Simulation summary

Task: estimate the r2SCAN ΔSCF on r2SCAN+rVV10 geometries result for a surface Hf atom (bonded to 6 O, and to C of the adsorbate; 1.6 Å below the adsorbate-free surface's top heavy atom) beside the adsorbed product of the step Ni(CO)4 → Ni(CO)3* + CO on hydroxylated (-111) face of monoclinic-phase HfO2 bearing 2.3 terminal and 2.3 bridging OH groups per square nanometer (adsorbed at an areal density of 0.76/nm²) (remark: its lab check passed, but had no case like this; its calibration, in a metal, may not carry over; the product may have lower forms; less sure, as electrons probably drifted into a level that the hole pulls down; less sure for a transition metal in a compound).
Answer: core-level Hf 4f7/2 binding energy (from the vacuum level of the adsorbate-free surface, calibrated to one measured line) 21.47 eV